DFT results

PBE0 gives MoW3O12 (space group Cm) (remark: doubtful: the cell and its end members may not have kept one structure) an enthalpy of mixing ΔH$_{mix}$ from the P$\bar{4}$21m end members WO$_{3}$ and MoO$_{3}$ of 1.989 meV per atom.

PET-MAD-S 1.6 (machine-learned potential) gives WMo$_{3}$O$_{12}$ (space group Cm) (remark: doubtful: the cell and its end members may not have kept one structure) an enthalpy of mixing ΔH$_{mix}$ from the P$\bar{4}$21m end members WO$_{3}$ and MoO$_{3}$ of 3.387 meV per atom.